| Compound | System | Theory | Remark | Quadrupole coupling C_Q of ¹⁷O [MHz] | Field-gradient asymmetry η |
|---|---|---|---|---|---|
| InGaZnO4 in a low-density amorphous state at 5.53 g/cm³ | O atom (bonded to 1 In, 1 Ga and 1 Zn; to 1 In, 1 Ga and 2 Zn without the defect; 2.23 Å from the defect) at an O vacancy (charge 0; the missing O was bonded to 1 In, 2 Ga and 1 Zn; nearest metals Ga at 1.7 Å, Zn at 1.8 Å, In at 2.4 Å, Ga at 2.5 Å and Ga at 3.4 Å) | r²SCAN | such values missed their lab check; a learned potential made the glass | 5.00 | 0.86 |